First-principles data

1. Si(100)-(2×1), with one F on each dimer atom, one impact of a neutral 50 eV Ar atom, incident at 55° from the normal, on a line that passes 1.84 Å from F 1.5 Å above the top and 1.23 Å from F 1.5 Å above the top, slab at 0 K: r2SCAN molecular dynamics (remark: one trajectory, not a mean) max. Ar depth relative to the highest host atom (positive below, negative above) 0.97 Å, projectile–F d_min over the whole run 1.56 Å, projectile–Si d_min over the whole run 1.59 Å, maximum recoil energy of any Si target atom 7.18 eV, maximum recoil energy of any F target atom 11.97 eV
2. anatase titanium(IV) oxide, migration of the Ca interstitial, path: the lowest for long-range travel, charge +2: HSE06 (remark: not checked against measurements) activation energy for migration 0.77 eV
3. amorphous InGaZnO4 of low density (5.53 g/cm³), O atom (neighbours Ga at 1.78 Å (which has 4 O), In at 1.98 Å (4 O); 3.89 Å from the defect) at an O vacancy (charge +2; the missing O was bonded to 3 In and 1 Zn; nearest metals In at 2.2 Å, In at 2.4 Å, In at 2.8 Å, In at 3.3 Å and Zn at 3.5 Å), 1 eV broadening, energy scale calibrated to ZnO's measured peak: r2SCAN with a full core hole (remark: such values missed their lab check; a learned potential made the glass; includes a lasting rearrangement of the glass) photon energy at which the O K-edge absorption cross section first reaches 0.25 Mb 530.36 eV, absorption-weighted mean photon energy ⟨E⟩ at the O K edge from 528 to 548 eV 538.26 eV, O K-edge NEXAFS peak position (1st of 3) 533.1 eV, energy position of oxygen K-edge XANES peak 2 of 3 535.4 eV, E_peak (O K-edge absorption, peak 3 of 3) 542.6 eV
4. clean m-HfO2(001), surface Hf atom (bonded to 6 O, and to O of the adsorbate; 1.2 Å below the adsorbate-free surface's top heavy atom) beside intact adsorbed RuO4, coverage 0.95 per nm²: HSE06 ΔSCF on r2SCAN+rVV10 geometries (remark: its lab check passed, but had no case like this; the surface is metastable, as it has a lower form; its calibration, in a metal, may not carry over; a bond of the surface opens; less sure for a transition metal in a compound) Hf 4f7/2 binding energy (referenced to the vacuum level of the adsorbate-free surface, calibrated to one measured line) 21.98 eV